Computed values

r2SCAN+SOC run on LiTi2(PO4)3 (space group R-3c), electrons (remark: The electrons are so heavy that they may hop rather than move in bands, which the calculation assumes) finished: Seebeck coefficient α for a doping density of 1e+18/cm³ at 600 K = -820 uV/K, Seebeck coefficient α for a doping density of 1e+19/cm³ at 600 K = -621 uV/K, Seebeck coefficient α for a doping density of 1e+20/cm³ at 600 K = -423 uV/K, Seebeck coefficient α for a doping density of 1e+21/cm³ at 600 K = -226 uV/K